The recoil ejection of Cl from the surface of initially bare cubic TaN(100), then modified (N replaced by 3 Cl: 5.2 per nm²) (topmost Cl, bonded to 4 Ta atoms of the slab, initial velocity along the outward normal, 0.77 nm² supercell, T = 0 K) was studied in r2SCAN molecular dynamics (remark: not checked against measurements), where its outward E_kin of Cl after escape (estimate for 6.991 eV recoil) equals 2.13 eV.